DFT results

Calculations on CuLaOSe in P4/nmm (with r2SCAN cell and atomic positions) with HSE06 with spin-orbit coupling yield a computed lowest direct bandgap of 2.63 eV. Experimentally, it has a band gap of 2.8 eV (direct).